formula  space group  case  method  remark  surface energy [J/m²]
(2 2 1̄)-oriented monoclinic Ba₈IrO₂ surface  C2/m, no. 12  -  r2SCAN+rVV10  -  0.40
Y5SbTe4  I4/mmm  (001) surface  r2SCAN  -  0.33
(3 1 0)-oriented monoclinic AsTeSe₄ surface  C2/m, no. 12  -  r2SCAN+D4  perhaps lowered by a distortion  0.20
(1 1 0)-oriented cubic PdCdSb surface  F4̄3m, no. 216  -  r2SCAN  -  0.79